Simulation summary

PBEsol run on YPd5Si [P4/mmm], gold replacing palladium (12-fold site), 1 of 20 replaced finished: energy of substitution = 0.3 eV
vdW-DF run on LaAs5 [P21/m], lead replacing arsenic (5-fold site), 1 of 30 replaced (remark: doubtful: it includes the strain energy of another functional's geometry) finished: energy of substitution = 0.5 eV
PBEsol run on NbMoSe2Te2 [P-6m2], iron replacing niobium, 1 of 4 replaced (remark: doubtful: it includes the strain energy of another functional's geometry) finished: energy of substitution = 2.0 eV
PBEsol run on AgGaTe2 [I-42d], Fe substituting for Ag, 1 in 8 finished: energy of substitution = 1.2 eV
rev-vdW-DF2 run on V2WFe [Fm-3m], manganese replacing vanadium, 1 of 16 replaced (remark: doubtful: it includes the strain energy of another functional's geometry) finished: energy of substitution = 1.1 eV
MACE-MPA-0 (machine-learned potential) run on FeAl6 [Cmcm], arsenic replacing iron, 1 of 4 replaced finished: energy of substitution = 2.7 eV
r²SCAN run on α-Ti, substitutional iridium dopant, 1 of 36 replaced finished: energy of substitution = -1.2 eV
PBEsol run on CsH2I [Pmmn], tellurium replacing iodine, 1 of 8 replaced finished: energy of substitution = 2.8 eV
OFR2 run on Nb2Fe3Co [R-3m], palladium replacing cobalt, 1 of 4 replaced (remark: doubtful: it includes the strain energy of another functional's geometry) finished: energy of substitution = 0.4 eV
SevenNet-l3i5 (machine-learned potential) run on Mg2CdS2Se [Cmc21], antimony replacing magnesium, 1 of 12 replaced finished: energy of substitution = 3.3 eV
SOGGA run on MgLa2GeO6 [R-3], Ta substituting for Mg, 1 in 4 finished: energy of substitution = 4.7 eV
HSE06 run on X1-Lu2SiO5, nickel replacing silicon, 1 of 4 replaced finished: energy of substitution = 8.4 eV